{"compound": "AlBe₄C₂N", "space_group": "#156", "method": "r2SCAN", "crystallographic density Dx [g/cm³]": 2.73, "energy relative to competing phases [meV/atom]": 70, "cohesive energy Ec [eV/atom]": 5.40}
{"compound": "GeO₃H₂", "space_group": "#4", "method": "r2SCAN+rVV10", "crystallographic density Dx [g/cm³]": 4.48, "cohesive energy Ec [eV/atom]": 4.32}
{"compound": "Mn₂Na₂Si₂O₇", "space_group": "#14", "method": "r2SCAN+U", "crystallographic density Dx [g/cm³]": 3.23, "energy relative to competing phases [meV/atom]": 3}
{"compound": "Ga₁₁V₃₆BC₁₂", "space_group": "#25", "system": "NSP calculation", "method": "r2SCAN", "crystallographic density Dx [g/cm³]": 6.46, "cohesive energy Ec [eV/atom]": 5.44, "density of states at the Fermi level [per eV per atom]": 0.532}
{"compound": "Al₆IrNb₁₄C₇", "space_group": "#176", "method": "r2SCAN", "crystallographic density Dx [g/cm³]": 7.07, "energy relative to competing phases [meV/atom]": 71, "cohesive energy Ec [eV/atom]": 6.71, "density of states at the Fermi level [per eV per atom]": 0.41}
{"compound": "LuOF", "space_group": "R-3m", "method": "r2SCAN", "crystallographic density Dx [g/cm³]": 9.30, "energy relative to competing phases [meV/atom]": 14, "cohesive energy Ec [eV/atom]": 6.77}
{"compound": "AlNi₉U₂", "space_group": "#71", "method": "PBEsol", "crystallographic density Dx [g/cm³]": 10.99, "energy relative to competing phases [meV/atom]": 51, "density of states at the Fermi level [per eV per atom]": 1.19}
{"compound": "MoSc₂O₆", "space_group": "#13", "method": "r2SCAN", "crystallographic density Dx [g/cm³]": 4.81, "energy relative to competing phases [meV/atom]": 27, "cohesive energy Ec [eV/atom]": 6.50}
{"compound": "Co2AlSb", "space_group": "P4/mmm", "method": "r2SCAN", "crystallographic density Dx [g/cm³]": 6.53, "cohesive energy Ec [eV/atom]": 3.93, "density of states at the Fermi level [per eV per atom]": 0.376}
{"compound": "TiNi6Pt4ZnAl8", "space_group": "I-4", "method": "PBEsol", "crystallographic density Dx [g/cm³]": 9.38, "energy relative to competing phases [meV/atom]": 46, "density of states at the Fermi level [per eV per atom]": 0.44}
{"compound": "Zn₇CdCu₁₆Si₇PoTe₃₂", "space_group": "#111", "method": "HSEsol", "crystallographic density Dx [g/cm³]": 5.93, "energy relative to competing phases [meV/atom]": 13}
{"compound": "BeZnSe₂", "space_group": "#31", "method": "r2SCAN", "crystallographic density Dx [g/cm³]": 4.85}
{"compound": "W₂La₃Li₃O₁₂", "space_group": "#230", "method": "r2SCAN", "crystallographic density Dx [g/cm³]": 6.56, "energy relative to competing phases [meV/atom]": -21, "cohesive energy Ec [eV/atom]": 6.32}
{"compound": "GeSi", "space_group": "#166", "method": "r2SCAN", "crystallographic density Dx [g/cm³]": 3.91, "energy relative to competing phases [meV/atom]": 14, "cohesive energy Ec [eV/atom]": 4.26}
{"compound": "CoCuZnGa", "space_group": "F-43m", "system": "no spin", "method": "r2SCAN", "crystallographic density Dx [g/cm³]": 8.88, "cohesive energy Ec [eV/atom]": 3.26, "density of states at the Fermi level [per eV per atom]": 0.622}
{"compound": "WAs6O12", "space_group": "R-3", "method": "r2SCAN", "crystallographic density Dx [g/cm³]": 3.99, "energy relative to competing phases [meV/atom]": 58, "cohesive energy Ec [eV/atom]": 4.55}